First-principles data

DFT (r2SCAN) run on InGaN2 (Cm), tin replacing gallium (site 2 of 3), on 1 of 9 sublattice sites finished: lattice parameter a = 12.56 Å, cell length b = 3.373 Å, c lattice constant = 8.012 Å, doped-site bond distance d_avg, averaged over the 4 nearest neighbours = 2.101 Å, lattice volume change on a per-atom basis = 2.276 %
DFT-PBEsol run on InBi, (100) surface slab, ~12 Å thick finished: lattice parameter a = 4.871 Å, cell length b = 4.897 Å, mean distance to the closest neighbouring atom = 3.118 Å, geometric thickness (center to center of the outermost atoms) = 9.711 Å
DFT-PBE run on PtBi2 (P31m), Pb substituting for Bi (site 3 of 3), 5.56% Pb finished: lattice parameter a = 6.698 Å, c lattice constant = 6.274 Å, doped-site bond distance d_avg, averaged over the 3 nearest neighbours = 2.924 Å, lattice volume change on a per-atom basis = -0.084 %
DFT (LDA) run on wurtzite GaAs (P6_3mc), lead replacing gallium, on 1 of 24 sublattice sites finished: lattice parameter a = 3.977 Å, c lattice constant = 6.544 Å, doped-site bond distance d_avg, averaged over the 4 nearest neighbours = 2.690 Å, lattice volume change on a per-atom basis = 2.114 %